Relaxed structures from a DFT study of a Ge vacancy near the interface of SiO2 on Si0.5Ge0.5(001) strained to Si

They can include metastable forms and reference structures, such as a clean host or a free molecule. Learned potentials proposed many of the starting structures, and made any amorphous part.

A periodic cell (Ge87H12O138Si178, charge -2), relaxed in HSE06:
415
Lattice="10.8886 10.8886 0 -10.8886 10.8886 0 0.5626 0.159 30.5215" pbc="T T T"
O -8.076 8.202 0.192
O 2.846 8.172 0.158
O -2.525 2.672 0.286
O -2.554 13.584 0.298
Si 1.684 7.091 0.619
Si 4.389 15.052 0.649
Si 1.667 17.984 0.636
Si -6.974 9.342 0.672
Si 3.922 9.326 0.657
Si -9.569 12.116 0.73
Si 1.307 12.128 0.726
Si -6.495 15.058 0.659
Si -3.399 7.362 0.797
Si -1.758 9.125 0.773
Si -3.634 12.446 0.81
Si 7.274 12.428 0.792
Si -3.401 18.24 0.81
Si -1.759 19.999 0.776
Si -1.454 3.786 0.869
Si -1.484 14.693 0.893
Si 2.804 5.418 1.902
Si 2.797 16.303 1.898
Si -2.588 5.503 2.025
Ge -5.287 8.237 1.971
Ge 0.12 8.24 1.987
Ge 5.601 8.23 1.977
Si 2.791 10.88 2.031
Ge 0.093 19.109 2.026
Si -2.622 10.837 2.147
Si 8.277 10.822 2.147
Si -8.086 10.902 2.066
Ge -5.204 13.699 2.099
Ge 5.695 13.682 2.061
Si -2.616 16.397 2.074
Ge 0.108 2.631 2.187
Ge 0.088 13.529 2.187
Ge -6.693 6.775 3.341
Si 1.532 4.086 3.408
Ge 4.183 6.788 3.357
Ge -6.708 12.335 3.448
Ge 4.193 12.288 3.384
Si 1.511 14.985 3.408
Si -3.884 4.155 3.48
Ge -1.192 6.803 3.456
Si -9.411 9.549 3.454
Si -4.033 9.574 3.503
Si 1.474 9.556 3.454
Si 6.866 9.56 3.505
Si -3.929 15.076 3.538
Ge -1.247 17.702 3.523
Ge -1.292 12.184 3.591
Ge 9.62 12.162 3.579
Si -8.028 8.18 4.777
Si -2.608 8.209 4.809
Si 2.848 8.192 4.791
Si 2.858 13.668 4.808
Ge 5.554 16.324 4.847
Si -2.581 2.768 4.87
Si 2.869 2.855 4.902
Ge 0.171 5.398 4.854
Ge 5.507 5.472 4.92
Si 8.205 8.201 4.907
Ge 0.127 10.826 4.94
Ge -5.366 10.927 4.905
Ge 5.522 10.906 4.878
Si -2.606 13.677 4.892
Ge 0.144 16.287 4.883
Ge 0.141 21.698 4.945
Ge -3.914 6.818 6.24
Ge 1.557 6.79 6.244
Si -6.74 9.523 6.235
Si 4.162 9.529 6.233
Ge -9.35 12.271 6.248
Ge 1.522 12.286 6.244
Si 4.187 14.975 6.243
Ge 1.557 17.697 6.24
Si -1.224 4.067 6.255
Si -1.308 9.511 6.277
Ge -3.962 12.326 6.303
Ge 6.96 12.274 6.258
Si -1.28 14.988 6.298
Si -1.291 20.386 6.29
Si 4.107 4.251 6.406
Ge 6.808 6.889 6.401
Si -2.571 5.407 7.63
Ge -5.318 8.215 7.64
Ge 0.135 8.189 7.61
Si 2.823 10.847 7.61
Ge 0.156 2.748 7.676
Si -8.047 10.861 7.652
Si -2.609 10.888 7.664
Si 8.283 10.859 7.665
Ge 0.123 13.644 7.674
Ge -5.349 13.736 7.693
Ge 5.572 13.651 7.658
Si -2.658 16.324 7.67
Si 2.87 16.306 7.66
Ge 0.127 19.054 7.653
Si 2.874 5.694 7.919
Ge 5.28 8.208 7.904
Si 1.544 4.102 9.043
Ge -1.206 6.759 9.03
Si 1.739 9.285 8.986
Si 6.921 9.542 9.04
Ge 4.188 12.213 9.011
Ge -6.715 12.269 9.035
Si 6.99 14.97 9.043
Si 1.503 20.411 9.044
Si -3.934 9.541 9.056
Ge -1.215 12.201 9.094
Ge 9.628 12.243 9.073
Si 1.546 14.956 9.054
Si -4.024 15.095 9.132
Ge -1.263 17.664 9.053
Ge 4.204 17.7 9.07
Si 3.478 7.534 9.706
Ge 5.347 5.677 10.425
Si -2.569 8.156 10.383
Si 8.261 8.166 10.41
Ge 0.288 10.696 10.394
Ge -5.327 10.897 10.444
Si 2.894 13.608 10.432
Ge 0.146 16.269 10.446
Si 2.878 2.77 10.46
Ge 0.165 5.37 10.48
Ge 5.559 10.866 10.469
Si 8.293 13.636 10.48
Si -2.617 13.664 10.464
Ge 5.619 16.299 10.458
Si 2.843 19.097 10.457
Ge 0.134 21.728 10.476
Ge 1.807 6.761 11.602
Si 4.156 9.313 11.588
Si -1.206 9.438 11.769
Si 9.586 9.475 11.804
Si -6.721 9.576 11.841
Ge -9.319 12.238 11.846
Ge 1.612 12.158 11.813
Si 4.231 14.947 11.838
Si -6.628 14.972 11.849
Si -1.233 4.061 11.87
Ge -3.864 6.8 11.855
Ge -3.94 12.263 11.88
Ge 6.909 12.28 11.88
Si -1.214 14.929 11.865
Ge -3.9 17.651 11.865
Ge 1.539 17.657 11.85
Ge 0.238 8.043 13.056
Si -2.594 10.76 13.131
Ge 0.177 2.717 13.246
Si 2.918 5.375 13.232
Ge -5.304 8.233 13.168
Ge 5.59 8.255 13.152
Si 2.956 10.726 13.169
Si 8.227 10.795 13.176
Ge 0.213 13.554 13.198
Si 2.928 16.28 13.235
Ge 0.063 19.004 13.204
Si -2.534 5.4 13.278
Si -8.018 10.881 13.319
Ge -5.315 13.664 13.349
Si -2.531 16.275 13.267
Ge 5.559 13.676 13.365
Si 1.512 9.408 14.484
Ge -1.244 12.109 14.476
Ge 9.618 12.127 14.495
Si 1.469 20.323 14.546
Si 1.606 4.046 14.631
Ge 4.28 6.839 14.577
Si -3.94 9.515 14.615
Si 6.912 9.518 14.65
Si 1.608 14.912 14.597
Ge 4.272 17.729 14.604
Ge -1.159 6.773 14.664
Ge 4.172 12.201 14.741
Si -3.852 15.009 14.716
Si 7.025 15.026 14.727
Ge -1.246 17.645 14.743
Ge -6.704 12.274 14.814
Si 0.091 10.677 15.808
Si 2.827 8.147 15.945
Si -2.491 13.518 15.921
Si 8.378 13.534 15.949
Si 0.056 21.597 15.853
Si -2.588 8.2 16.009
Ge 0.266 16.234 16.032
Si 2.81 19.037 15.96
Ge 0.265 5.367 16.052
Ge -5.064 5.703 16.102
Ge 5.827 5.701 16.081
Si 8.255 8.212 16.062
Ge -5.234 10.857 16.134
Si 3.018 2.974 16.209
Ge 5.632 10.87 16.157
Si 3.032 13.82 16.154
O -9.807 11.74 16.603
O 1.103 11.701 16.588
Si -0.802 3.607 17.21
Si -0.784 14.464 17.192
Si 4.249 4.584 17.324
Si -6.872 9.58 17.331
Si 3.996 9.584 17.343
Si -1.429 9.716 17.3
Si 9.436 9.727 17.334
Si 4.238 15.445 17.307
Si 1.853 6.556 17.361
Si -3.538 12.028 17.377
Si 7.328 12.037 17.401
Si 1.84 17.422 17.356
Si 0.805 2.003 17.705
O 2.301 2.639 17.706
Ge -3.91 7.168 17.741
Si 0.825 12.859 17.683
O 2.317 13.508 17.658
Ge 6.944 7.156 17.765
O 3.091 5.616 17.889
O -2.432 10.906 17.859
O 8.427 10.912 17.891
O 3.07 16.466 17.871
H -7.769 10.547 18.022
H 3.089 10.532 18.044
H -1.213 14.868 18.544
H -1.229 4.001 18.564
O -0.874 8.918 18.628
O -5.841 14.836 18.599
O 5.029 14.812 18.586
O 1.127 7.168 18.689
O -4.039 12.879 18.682
O 6.841 12.88 18.718
O 1.113 18.044 18.678
O -0.875 19.817 18.653
Si -5.515 8.543 18.869
Si 5.349 8.54 18.882
O 0.321 1.25 19.055
O 0.356 12.128 19.051
Si -4.535 14.268 19.345
O -3.34 4.468 19.411
Si -0.23 7.648 19.403
Si 6.335 14.274 19.355
O -3.314 15.341 19.413
Si -0.235 18.533 19.407
O -1.274 6.397 19.473
O -1.279 17.285 19.471
Si -2.857 6.014 19.639
Si -2.861 16.897 19.638
O -4.931 9.839 19.72
O 5.951 9.831 19.731
O -6.09 7.522 20.034
O 4.767 7.53 20.052
Si 0.048 1.254 20.636
Si 0.054 12.137 20.627
O -5.012 13.969 20.847
O 0.18 8.149 20.888
O 5.848 13.999 20.858
O 0.187 19.028 20.892
O -1.534 12.077 21
O 9.353 12.089 21.024
O 0.694 2.606 21.203
O -3.12 6.305 21.236
Si -5.231 10.405 21.208
Si 5.657 10.406 21.215
O -10.177 10.781 21.229
O 0.715 10.783 21.239
O 0.68 13.497 21.202
O -3.129 17.194 21.232
O -6.228 11.671 21.274
O 4.665 11.677 21.272
O -7.602 13.866 21.501
O 3.269 13.853 21.523
Si -6.289 7.67 21.635
Si 4.588 7.679 21.653
Si -6.147 13.227 21.71
Si 4.731 13.229 21.72
Si 0.054 9.436 21.849
O -3.834 10.898 21.828
O 7.053 10.9 21.837
Si 0.054 20.323 21.844
O 1.619 4.967 21.931
O 1.613 15.857 21.926
O 3.068 7.272 22.021
O -5.936 9.202 22.042
O 3.079 18.147 21.994
Si 1.819 3.348 22.077
O 4.948 9.211 22.058
O -1.527 9.705 22.093
O 9.361 9.702 22.087
Si -2.278 11.136 22.099
Si 8.609 11.134 22.11
Si 1.8 14.238 22.082
O -5.325 6.695 22.481
O 5.559 6.702 22.488
Si -3.836 6.113 22.678
Si -3.841 17.005 22.674
Si 2.352 6.082 22.843
Si 2.356 16.971 22.831
O -3.894 15.452 23.146
O -3.894 4.561 23.153
O -5.653 13.415 23.242
O 5.234 13.41 23.25
O 0.773 9.154 23.258
O 0.774 20.052 23.255
O 1.586 2.816 23.58
O 3.491 5.262 23.643
O -2.136 11.81 23.553
O 8.757 11.797 23.569
O 1.549 13.72 23.588
O 3.488 16.147 23.639
O 1.35 6.705 23.939
O -3.127 6.956 23.869
O 1.363 17.606 23.927
O -3.122 17.848 23.86
Si -4.671 14.383 24.09
Si 6.214 14.381 24.096
H 2.015 3.246 24.324
H 1.977 14.151 24.332
Si 0.684 18.974 24.445
Si 0.679 8.079 24.452
O -0.844 7.764 24.807
O -0.836 18.649 24.8
O -3.659 13.445 24.921
O 7.229 13.443 24.926
Si -2.773 12.096 24.999
Si 8.109 12.09 25.008
Si 3.939 5.111 25.174
Si -2.286 7.228 25.224
O -5.547 15.215 25.169
O 5.332 15.21 25.171
Si 3.937 16.009 25.172
Si -2.281 18.117 25.214
O -3.677 10.819 25.462
O 7.196 10.815 25.458
O 1.407 19.558 25.746
O 2.754 4.217 25.834
O 1.403 8.664 25.751
O 4.103 17.465 25.832
O 4.085 6.56 25.853
O 2.742 15.144 25.852
O -2.147 5.83 26.044
O 9.339 12.345 26.024
O -1.537 12.356 26.004
O -2.145 16.718 26.032
O -2.935 8.376 26.177
O 7.958 8.375 26.165
O 5.445 8.833 26.236
O -5.442 8.851 26.242
Si 6.887 9.561 26.444
H -8.034 10.624 26.422
H 2.848 10.625 26.418
Si -3.997 9.571 26.453
O 0.783 2.683 26.686
O 0.786 13.585 26.683
Si -6.324 7.669 26.932
Si 4.558 7.662 26.94
Si -8.731 9.445 26.947
Si 2.153 9.446 26.948
Si 2.053 3.571 27.139
Si -0.712 13.133 27.146
Si 2.054 14.467 27.149
Si -0.714 2.236 27.158
O -1.505 3.618 27.495
Si -1.892 5.198 27.514
O -1.507 14.511 27.489
Si -1.889 16.092 27.504
O -7.637 8.387 27.55
O 3.25 8.393 27.554
O 3.165 13.523 27.836
O 6.914 10.178 27.946
O -7.733 13.53 27.856
O -5.557 15.059 27.941
O 5.333 15.057 27.937
O -5.459 6.849 28.036
O 5.426 6.849 28.047
O -3.975 10.19 27.956
O 1.635 4.774 28.115
O 1.074 9.936 28.052
O 1.079 20.821 28.051
O -0.674 6.039 28.201
O 1.635 15.638 28.164
O -0.664 16.931 28.181
O -5.493 12.361 28.29
O 5.407 12.361 28.292
O -3.255 16.269 28.341
O -3.257 5.373 28.352
O -0.533 12.068 28.358
O 10.362 12.061 28.371
Si -6.291 13.74 28.55
Si 4.601 13.736 28.541
Si -4.837 16.354 28.623
Si 6.048 16.355 28.62
Si -4.729 11.136 29.039
Si 6.171 11.128 29.031
Si 0.596 5.537 29.085
Si 0.133 10.765 29.078
Si 11.032 10.756 29.085
Si 0.586 16.435 29.098
O 9.927 9.749 29.717
O -0.977 9.766 29.712
O 1.422 6.718 29.808
O 5.103 10.227 29.847
O 1.414 17.621 29.814
H -3.137 7.292 29.888
O -5.798 10.231 29.853
H -3.119 18.141 29.902
O -3.654 11.824 30.017
O 7.263 11.803 29.998
O 0.006 4.481 30.138
O -6.46 14.065 30.123
O 4.416 14.065 30.112
O 5.785 5.393 30.222
O -0.04 15.417 30.165
O 5.767 16.289 30.217
H 2.493 2.277 30.269
H 2.468 13.19 30.268
O -9.897 11.22 30.37
O 0.975 11.238 30.363

A periodic cell (Ge87H12O138Si178, charge -3, net moment 1 μB), relaxed in HSE06:
415
Lattice="10.8886 10.8886 0 -10.8886 10.8886 0 0.5626 0.159 30.5215" pbc="T T T"
O 2.863 8.157 0.149
O -8.028 8.147 0.16
O -2.517 2.666 0.284
O -2.515 13.547 0.278
Si 1.705 7.074 0.619
Si 1.695 17.96 0.629
Si -6.952 9.302 0.66
Si 3.943 9.306 0.655
Si -9.555 12.099 0.731
Si 1.336 12.104 0.728
Si -6.482 15.039 0.653
Si 4.415 15.041 0.656
Si -3.363 7.328 0.815
Si -1.734 9.098 0.778
Si -3.604 12.418 0.793
Si 7.287 12.42 0.798
Si -3.381 18.227 0.795
Si -1.744 19.988 0.774
Si -1.442 3.771 0.878
Si -1.444 14.659 0.868
Si 2.824 5.401 1.9
Si 2.817 16.282 1.903
Ge -5.257 8.211 1.97
Ge 0.145 8.22 1.993
Ge 5.621 8.209 1.971
Si -8.077 10.851 2.04
Si 2.816 10.857 2.034
Si -2.574 16.371 2.029
Ge 0.125 19.1 2.003
Si -2.549 5.483 2.062
Si -2.596 10.813 2.145
Si 8.286 10.81 2.148
Ge -5.177 13.666 2.067
Ge 5.715 13.671 2.076
Ge 0.124 2.618 2.189
Ge 0.118 13.506 2.186
Ge -6.675 6.762 3.344
Si 1.553 4.069 3.408
Ge 4.214 6.76 3.357
Ge -6.676 12.265 3.387
Ge 4.216 12.264 3.395
Si 1.536 14.962 3.412
Si -3.863 4.139 3.502
Ge -1.132 6.778 3.487
Si -9.406 9.535 3.46
Si -3.992 9.537 3.507
Si 1.504 9.529 3.456
Si 6.878 9.544 3.505
Si -3.88 15.038 3.488
Ge -1.209 17.682 3.482
Ge -1.257 12.152 3.587
Ge 9.631 12.151 3.582
Si -8.019 8.164 4.777
Si -2.556 8.188 4.828
Si 2.883 8.177 4.792
Si 2.878 13.646 4.817
Si -7.992 13.651 4.82
Si -2.557 2.756 4.891
Ge 0.255 5.403 4.91
Ge 0.162 10.802 4.944
Ge -5.342 10.888 4.885
Ge 5.526 10.873 4.902
Si -2.576 13.647 4.871
Ge -5.317 16.309 4.872
Ge 0.159 16.27 4.867
Ge 5.571 16.317 4.858
Si -2.651 19.051 4.862
Ge 0.138 21.684 4.961
Ge -3.891 6.811 6.247
Si -6.73 9.509 6.23
Ge -9.34 12.265 6.243
Ge 1.555 17.687 6.236
Si -1.187 4.065 6.266
Si 4.166 4.106 6.27
Ge 1.718 6.745 6.321
Ge 6.834 6.886 6.343
Si -1.231 9.466 6.305
Si 4.195 9.468 6.27
Ge -3.917 12.266 6.274
Ge 1.548 12.263 6.26
Ge 6.968 12.257 6.266
Si -1.264 14.973 6.28
Si 4.196 14.971 6.25
Si -1.312 20.365 6.286
Si -2.543 5.405 7.637
Ge -5.306 8.209 7.639
Ge 0.236 8.153 7.65
Si -8.041 10.848 7.645
Si 2.852 10.831 7.631
Ge -5.298 13.674 7.649
Si -2.665 16.298 7.631
Ge 0.115 19.041 7.649
Ge 0.205 2.773 7.701
Si 8.235 10.808 7.687
Si -2.568 10.854 7.657
Ge 0.129 13.634 7.666
Ge 5.587 13.651 7.663
Si 2.87 16.302 7.661
Si 3.234 5.593 7.839
Ge 5.159 7.943 7.897
Si 1.686 4.156 8.996
Ge -1.18 6.767 9.036
Si 6.811 9.436 8.996
Ge 4.186 12.233 9.022
Ge 9.626 12.232 9.049
Ge -6.701 12.262 9.015
Si 7.005 14.976 9.047
Ge -1.297 17.653 9.033
Si 1.496 20.403 9.034
Si 1.633 9.449 9.093
Si -3.921 9.537 9.053
Ge -1.263 12.248 9.093
Si 1.532 14.962 9.054
Si -4.026 15.067 9.107
Ge 4.205 17.7 9.068
Ge 5.214 5.657 10.187
Si 3.181 8.059 10.269
Ge 0.247 5.393 10.437
Si -2.559 8.162 10.387
Si 8.209 8.151 10.389
Ge 0.185 10.808 10.433
Ge -5.324 10.896 10.436
Si 2.881 13.627 10.44
Si -2.644 13.686 10.446
Ge 0.121 16.278 10.438
Si 2.894 2.761 10.453
Ge 5.562 10.87 10.45
Si 8.322 13.648 10.474
Ge 5.623 16.303 10.458
Si 2.838 19.096 10.453
Ge 0.117 21.716 10.464
Si -1.181 4.091 11.84
Ge 6.857 6.729 11.753
Ge 1.685 6.836 11.753
Si -1.255 9.482 11.797
Si 9.552 9.462 11.777
Si -6.724 9.58 11.833
Si 4.123 9.563 11.816
Ge -9.327 12.234 11.82
Ge 1.559 12.229 11.842
Si -6.614 15.002 11.797
Si 4.222 14.962 11.842
Ge 1.522 17.662 11.841
Ge -3.862 6.81 11.854
Ge -3.968 12.294 11.875
Ge 6.919 12.29 11.862
Si -1.265 14.968 11.861
Ge 0.138 8.1 13.148
Ge 5.575 8.253 13.142
Ge 0.188 2.724 13.232
Si 2.934 5.394 13.215
Ge -5.307 8.243 13.167
Si -2.643 10.798 13.151
Si 8.224 10.8 13.165
Ge 0.161 13.619 13.218
Si -2.614 16.325 13.225
Si 2.913 16.296 13.237
Ge 0.04 19.013 13.188
Si -2.515 5.414 13.261
Si -8.029 10.889 13.305
Si 2.877 10.889 13.312
Ge -5.351 13.696 13.34
Ge 5.555 13.684 13.358
Si 1.468 9.451 14.536
Ge -1.272 12.139 14.489
Ge 9.617 12.139 14.479
Si 1.45 20.337 14.528
Si 1.604 4.072 14.613
Ge 4.263 6.862 14.585
Si -3.971 9.538 14.632
Si 6.895 9.528 14.634
Si 1.582 14.951 14.615
Ge 4.261 17.746 14.601
Ge -1.216 6.797 14.714
Si -3.877 15.03 14.705
Si 7.03 15.038 14.702
Ge -1.29 17.662 14.715
Ge -6.725 12.292 14.805
Ge 4.158 12.293 14.818
Si 0.055 10.72 15.847
Si 0.046 21.61 15.847
Si -2.522 13.548 15.931
Si 8.371 13.544 15.93
Si 2.794 19.063 15.947
Ge 0.253 5.381 16.044
Si -2.625 8.232 16.044
Si 2.807 8.17 15.954
Ge 0.232 16.277 16.033
Ge -5.066 5.714 16.088
Ge 5.81 5.717 16.084
Si 8.239 8.236 16.057
Ge -5.267 10.881 16.145
Si 3.007 2.996 16.201
Ge 5.618 10.882 16.153
Si 3.003 13.892 16.201
O 1.073 0.858 16.605
O 1.079 11.751 16.604
Si -0.813 3.616 17.198
Si -0.815 14.503 17.197
Si 4.229 4.607 17.327
Si -6.901 9.597 17.34
Si 9.419 9.749 17.331
Si -1.462 9.752 17.329
Si 4.225 15.501 17.324
Si 1.82 17.463 17.349
Si 1.832 6.574 17.359
Si 3.985 9.6 17.351
Si -3.571 12.055 17.385
Si 7.313 12.056 17.385
Si 0.793 2.015 17.699
O 2.285 2.661 17.697
Si 0.794 12.906 17.699
O 2.283 13.56 17.697
Ge -3.943 7.183 17.752
Ge 6.933 7.173 17.76
O 3.068 5.635 17.894
O -2.474 10.933 17.888
O 8.417 10.94 17.889
O 3.068 16.537 17.883
H -7.802 10.553 18.041
H 3.082 10.552 18.056
H -1.247 4.011 18.552
O -5.871 14.864 18.612
H -1.239 14.908 18.55
O 5.013 14.872 18.609
O 1.101 7.194 18.683
O -0.902 8.95 18.656
O -4.076 12.902 18.694
O 6.811 12.91 18.691
O 1.095 18.087 18.672
O -0.904 19.844 18.66
Si -5.546 8.548 18.876
Si 5.343 8.55 18.883
O 0.32 1.268 19.058
O 0.323 12.158 19.059
O -3.346 4.479 19.421
Si -0.252 7.668 19.405
Si -4.565 14.293 19.353
Si 6.319 14.298 19.351
O -3.34 15.362 19.421
Si -0.255 18.558 19.404
O -1.292 6.415 19.471
O -1.294 17.306 19.471
Si -2.875 6.031 19.636
Si -2.877 16.917 19.638
O -4.954 9.842 19.729
O 5.946 9.839 19.738
O -6.112 7.531 20.05
O 4.769 7.537 20.056
Si 0.037 1.263 20.634
Si 0.033 12.15 20.634
O 0.169 8.153 20.895
O -5.039 13.993 20.858
O 5.839 13.996 20.854
O 0.174 19.042 20.891
O -1.554 12.086 21.009
O 9.34 12.091 21.016
O 0.672 2.615 21.216
O -3.135 6.324 21.234
Si -5.246 10.411 21.215
Si 5.649 10.41 21.221
O -10.187 10.793 21.233
O 0.698 10.793 21.235
O 0.662 13.503 21.222
O -3.133 17.204 21.238
O -6.237 11.68 21.279
O 4.654 11.677 21.282
O -7.623 13.864 21.522
O 3.258 13.853 21.523
Si -6.3 7.679 21.649
Si 4.588 7.681 21.656
Si -6.162 13.235 21.72
Si 4.723 13.233 21.719
Si 0.044 9.444 21.85
O -3.848 10.898 21.838
O 7.045 10.906 21.844
Si 0.047 20.333 21.846
O 1.608 4.975 21.931
O 1.607 15.859 21.931
O 3.068 7.274 22.019
O 3.068 18.155 22.009
Si 1.798 3.356 22.087
O -5.952 9.212 22.057
O 4.945 9.212 22.066
O -1.537 9.71 22.1
O 9.354 9.709 22.093
Si -2.292 11.139 22.106
Si 8.602 11.14 22.109
Si 1.793 14.24 22.09
O -5.332 6.708 22.496
O 5.556 6.703 22.496
Si -3.842 6.12 22.676
Si -3.843 17.006 22.68
Si 2.348 6.087 22.841
Si 2.349 16.972 22.838
O -3.895 4.563 23.14
O -3.895 15.451 23.149
O -5.658 13.415 23.25
O 5.229 13.418 23.248
O 0.773 9.168 23.256
O 0.774 20.055 23.253
O 1.555 2.837 23.594
O 3.483 5.26 23.641
O -2.144 11.814 23.558
O 8.756 11.806 23.564
O 1.551 13.726 23.599
O 3.486 16.147 23.638
O 1.35 6.715 23.937
O -3.119 6.952 23.866
O 1.354 17.603 23.934
O -3.122 17.843 23.868
Si -4.674 14.383 24.094
Si 6.217 14.385 24.088
H 1.986 3.269 24.336
H 1.989 14.155 24.338
Si 0.682 8.091 24.449
Si 0.684 18.979 24.445
O -0.84 7.777 24.803
O -0.838 18.663 24.799
O -3.666 13.442 24.93
O 7.228 13.443 24.92
Si -2.78 12.092 25.005
Si 8.11 12.091 25.006
Si 3.935 5.114 25.172
Si -2.277 7.225 25.22
O -5.55 15.219 25.168
O 5.345 15.223 25.164
Si 3.938 16 25.169
Si -2.276 18.115 25.219
O -3.683 10.811 25.456
O 7.201 10.813 25.455
O 1.413 8.674 25.744
O 1.415 19.562 25.741
O 2.749 4.223 25.835
O 4.086 6.565 25.843
O 2.758 15.101 25.831
O 4.083 17.45 25.843
O -2.125 5.826 26.034
O -1.541 12.348 26.008
O 9.342 12.346 26.017
O -2.125 16.717 26.034
O -2.934 8.366 26.171
O 7.96 8.371 26.169
O -5.443 8.833 26.231
O 5.45 8.834 26.24
Si -3.999 9.558 26.445
Si 6.893 9.561 26.447
H -8.023 10.622 26.422
H 2.868 10.62 26.423
O 0.79 2.674 26.684
O 0.793 13.562 26.689
Si -6.326 7.658 26.934
Si 4.564 7.657 26.938
Si -8.725 9.445 26.946
Si 2.164 9.445 26.948
Si 2.062 3.559 27.14
Si 2.064 14.45 27.14
Si -0.709 2.231 27.154
Si -0.708 13.119 27.152
O -1.498 3.614 27.489
Si -1.878 5.196 27.507
O -1.497 14.503 27.484
Si -1.878 16.084 27.506
O -7.635 8.386 27.55
O 3.254 8.385 27.552
O -7.716 13.512 27.835
O 3.171 13.518 27.846
O -3.97 10.17 27.946
O 6.928 10.179 27.946
O -5.545 15.043 27.93
O 5.342 15.049 27.933
O -5.455 6.839 28.033
O 5.43 6.834 28.037
O 1.084 9.934 28.047
O 1.081 20.82 28.044
O 1.647 4.75 28.13
O 1.65 15.653 28.116
O -0.656 6.03 28.192
O -0.659 16.919 28.197
O -3.25 5.374 28.334
O -5.478 12.346 28.29
O 5.414 12.351 28.284
O -3.25 16.259 28.331
O -0.535 12.049 28.358
O 10.36 12.054 28.363
Si -6.279 13.725 28.542
Si 4.613 13.728 28.545
Si -4.831 16.34 28.617
Si 6.057 16.346 28.617
Si -4.713 11.117 29.035
Si 6.179 11.123 29.033
Si 0.607 5.527 29.09
Si 0.142 10.752 29.083
Si 11.032 10.752 29.083
Si 0.606 16.411 29.088
O -0.957 9.741 29.713
O 9.93 9.743 29.711
O 1.436 6.709 29.804
O -5.779 10.21 29.847
O 5.112 10.216 29.84
O 1.431 17.589 29.816
H -3.083 7.231 29.907
H -3.105 18.152 29.883
O -3.62 11.793 29.997
O 7.266 11.806 29.999
O 0.003 4.481 30.142
O -6.458 14.056 30.11
O 4.443 14.053 30.116
O 0.011 15.348 30.127
O -5.096 16.267 30.213
O 5.786 16.277 30.213
H 2.509 2.258 30.269
H 2.505 13.156 30.266
O -9.897 11.22 30.361
O 0.986 11.229 30.361
